Simulation summary

Crystal, Symmetry, Method, Magnetization M [μB/atom], experiment
BiCu3O4, P2/m, r2SCAN+rVV10, 0.00, -
MnFe2O4 (manganese iron oxide), No. 7, r2SCAN+U, 0.00, "MnFe2O4 (spinel, Fd-3m): saturation moment per atom = 0.714 μB"
GaRuO4 (gallium ruthenium oxide), No. 65, DFT-r2SCAN, 0.00, -
V4CrRh intermetallic, No. 164, DFT-r2SCAN, 0.01, -